Simulation summary

Q: What does r2SCAN + dilute-defect thermodynamics give for Al5W in P6_322, #182 (Al-rich by 0.2 at.%) (remark: this method missed its lab check on diffusion in compounds; a lower path may exist)?
A: The effective activation energy for diffusion in the basal plane via the W antisite-vacancy pair at 300 °C (formation + migration) is 6.70 eV and the Q_eff for basal-plane diffusion via divacancies at 300 °C, E_f + Em is 6.05 eV.